Simulation summary

Task: estimate the HSE06 result for a 2D sheet of ordered BiSbSe0.5STe1.5 (remark: doubtful: it includes the strain energy of another functional's geometry).
Answer: mixing energy relative to isostructural Bi2Sb2Se3Te3 and Bi2Sb2S3Te3 sheets -2.960 meV/atom